Simulation summary

InSc2BN4 (Cm), +1.5% isotropic strain within the (010) plane by PBEsol -> volume 12.5 Å³ per atom
Ti2VC3 (Immm), +1% biaxial strain in the (100) plane by GFN1-xTB (tight binding) -> volume 9.3 Å³ per atom